Zr2V3IrGa2 in Imm2 by HSE06 hybrid DFT (remark: doubtful: it includes the strain energy of another functional's geometry) -> ΔE_mix vs. I4/mmm Zr5IrGa2 and I4/mmm V5IrGa2 13.44 meV atom⁻¹